Computed values

r2SCAN meta-GGA run on Ti2V4Au3C3 (C2/c) finished: mean Bader charge (Ti) = 1.60 e, mean Bader charge (V) = 1.33 e, mean Bader charge (Au) = -0.95 e, mean Bader charge (C) = -1.89 e